First-principles data

vanadium nitride [P-6m2], vacancy-mediated Sn diffusion, on V's site, paired with a vacancy of V, rich limits set by the pure elements or spontaneous vacancies, ignoring other compounds by optB86b-vdW on r2SCAN geometries (remark: the same calculation in r2SCAN missed its lab check; a structure wasn't relaxed in its final electronic state; diffusion in real samples may be far faster) -> Q with thermal equilibrium vacancies (V-rich limit) 6.76 eV, Q with thermal equilibrium vacancies (N-rich limit) 4.02 eV
RhAl [Pm-3m], Bi migration by the vacancy mechanism, on Rh's site, paired with a vacancy of Rh, rich limits set by the pure elements or spontaneous vacancies, ignoring other compounds by RPBE on r2SCAN geometries (remark: the same calculation in r2SCAN missed its lab check; may not be converged with the cell's size; an upper bound; diffusion in real samples may be far faster) -> Q with thermal equilibrium vacancies (Rh-rich limit) 4.24 eV, Q with thermal equilibrium vacancies (Al-rich limit) 2.66 eV
hafnium diboride [P6/mmm], vacancy-mediated Pt diffusion, on Hf's site, paired with a vacancy of Hf, rich limits set by the pure elements or spontaneous vacancies, ignoring other compounds by RPBE on r2SCAN geometries (remark: the same calculation in r2SCAN missed its lab check; may not be converged with the cell's size; an upper bound; diffusion in real samples may be far faster) -> Q with thermal equilibrium vacancies (Hf-rich limit) 8.52 eV, Q with thermal equilibrium vacancies (B-rich limit) 5.58 eV
hafnium carbide [Fm-3m], vacancy-mediated Zn diffusion, on Hf's site, paired with a vacancy of Hf, rich limits set by the pure elements or spontaneous vacancies, ignoring other compounds by optB86b-vdW on r2SCAN geometries (remark: the same calculation in r2SCAN missed its lab check; diffusion in real samples may be far faster) -> Q with thermal equilibrium vacancies (Hf-rich limit) 11.18 eV, Q with thermal equilibrium vacancies (C-rich limit) 9.76 eV